DFT results

We ran r2SCAN on Sn substituting for V in Ca3V2O8 (space group C2/m) (1 in 8) (remark: doubtful: two programs disagree under PBEsol) and found that its substitution energy E_sub is 7.17 eV.